Simulation summary

## Ti on Hf's site near the interface of monoclinic HfO2(001) on amorphous SiO2, 0.8 Å into the monoclinic HfO2 from interface 2, at a site bonded to 7 O
DFT-HSE06 results
remark: one site in one model
net spin moment (charge state -2): 0.00 μB
length of the Ti atom's shortest bond, to O (charge state -2): 1.873 Å
intrinsic atomic orbital (IAO) charge of the Ti atom (charge state -2): 1.14 e

## C at an interstitial site near the interface between (1-100)-oriented 4H-SiC and its SiO2 overlayer, 0.9 Å into the 4H-SiC from interface 1, bonded to 3 C at charge +2, bonded to 3 C + 1 Si at charge -2
DFT-HSE06 results
remark: one site in one model; the defect moves or rebonds away from this site
net spin moment (charge state -2): 0.00 μB
length of the C atom's shortest bond, to C (charge state -2): 1.534 Å
intrinsic atomic orbital (IAO) charge of the C atom (charge state -2): -0.25 e

## an N vacancy with added O near the interface of Si2N2O on Si(001), 0.2 Å into the Si from interface 1
DFT-HSE06 results
remark: one site in one model
net spin moment (charge state +1): 0.00 μB
length of the O atom's shortest bond, to Si (charge state +1): 1.716 Å
intrinsic atomic orbital (IAO) charge of the O atom (charge state +1): -0.80 e

## interstitial H near the Si(001)/HfSiO4 interface, depth 0.2 Å in a-HfSiO4 from interface 1, top Si(001) face/HfSiO4, binds to 1 Si in charge state +1 and to 1 Si in charge state -1
DFT-HSE06 results
remark: one site in one model; its rebonding leaves an atom further out short of a bond
net spin moment (charge state 0): 1 μB
length of the H atom's shortest bond, to Si (charge state 0): 1.485 Å
intrinsic atomic orbital (IAO) charge of the H atom (charge state 0): -0.07 e
largest Hirshfeld spin of one atom, on Si (charge state 0): 0.50 μB

## an S vacancy with added H near the interface of amorphous SiO2 on monolayer MoS2, 1.5 Å into the monolayer MoS2 from interface 1
HSE06+D3(BJ) results
remark: one site in one model
net spin moment (charge state -1): 2 μB
length of the H atom's shortest bond, to Mo (charge state -1): 2.033 Å
intrinsic atomic orbital (IAO) charge of the H atom (charge state -1): -0.20 e
largest Hirshfeld spin of one atom, on Mo (charge state -1): 0.65 μB